Calculated properties

CsOCN (P4mm) | DFT-r2SCAN | volumetric mass density 3.24 g cm⁻³ | E$_{hull}$ (compound itself excluded from the hull) 26 meV atom⁻¹ | cohesive energy per atom 5.06 eV atom⁻¹
Mg$_2$SbI (I-42d) | DFT-PBEsol | volumetric mass density 3.47 g cm⁻³
TlLaO2 (R3m) | DFT-r2SCAN | volumetric mass density 7.94 g cm⁻³ | E$_{hull}$ (compound itself excluded from the hull) 111 meV atom⁻¹ | cohesive energy per atom 5.36 eV atom⁻¹
AgPd$_2$H$_2$ (P-3m1) | DFT-r2SCAN | volumetric mass density 9.79 g cm⁻³ | E$_{hull}$ (compound itself excluded from the hull) 15 meV atom⁻¹ | cohesive energy per atom 3.23 eV atom⁻¹ | electronic DOS g(E$_F$) 0.24 per eV per atom